DFT results

Within DFT-PBEsol, Mn3Zn2Al (space group Cmmm, no. 65) is found to have a total magnetic moment per atom of 1.31 Bohr magnetons per atom.

Within DFT-r2SCAN, TiTaMnNi (space group F-43m, no. 216) (same cell size and shape as TiTaMnIr) is found to have a total magnetic moment per atom of 0.36 Bohr magnetons per atom.

TiSTe (space group P-6m2) (at 1.5 GPa) was studied in rVV10, where its total magnetic moment per atom equals 0.03 Bohr magnetons per atom.

Ba2CuAuO4 (space group P4/mmm, no. 123) was studied in HISS, where its total magnetic moment per atom equals 0.00 Bohr magnetons per atom.

Within r²SCAN+SOC, GdSeF (space group P4/nmm, no. 129) (same cell size and shape as GdSF) is found to have a total magnetic moment per atom of 2.33 Bohr magnetons per atom.

W3TiC4 (space group P-6m2) was studied in DFT-HSE06, where its total magnetic moment per atom equals 0.07 Bohr magnetons per atom.

Cs2MoOF5 (space group I4mm, no. 107) (-3.6% biaxial strain parallel to (001), zero out-of-plane strain) was studied in DFT (LDA), where its total magnetic moment per atom equals 0.11 Bohr magnetons per atom.

Within rSCAN, VPt2Al (space group Fm-3m, no. 225) is found to have a total magnetic moment per atom of 0.63 Bohr magnetons per atom.

Within WC, VRuNiAu (space group Pmmm, no. 47) is found to have a total magnetic moment per atom of 0.07 Bohr magnetons per atom.

Co2PdPtNi8 (space group C2/m, no. 12) was studied in DFT-PBEsol (remark: doubtful: it relaxed to a cell whose proportions differ from the given one's by over 8%), where its total magnetic moment per atom equals 0.80 Bohr magnetons per atom.

CoPd3 (space group P4/mmm) was studied in SOGGA, where its total magnetic moment per atom equals 0.72 Bohr magnetons per atom. In experiments on CoPd3 (phase not stated), the saturation moment per atom is 0.85 μB (extrapolated to 0 K and infinite field, magnetic induction).

Within DFT-r2SCAN, L12 MnPt3 (space group Pm-3m) is found to have a total magnetic moment per atom of 1.14 Bohr magnetons per atom. In experiments on MnPt3 (Pm-3m), the saturation moment per atom is 1.01 μB (Cu3Au type, 0 K, ordered state).

TiPdIn (space group Cmcm, no. 63) was studied in DFT-HSE06, where its total magnetic moment per atom equals 0.27 Bohr magnetons per atom.

Re4S3Se5 (space group P3m1) (on the lattice of W4S3Se5) was studied in rVV10, where its total magnetic moment per atom equals 0.01 Bohr magnetons per atom.

1T-VTe2 (space group P-3m1, no. 164) ((0001) in-plane biaxial strain of -1.5%) was studied in MS0, where its total magnetic moment per atom equals 0.46 Bohr magnetons per atom.

Within HSEsol, ordered ScZr0.5Ti0.5Cu4 (space group I4/mmm, no. 139) (same cell size and shape as Sc2ZrTiAg8) is found to have a total magnetic moment per atom of 0.11 Bohr magnetons per atom.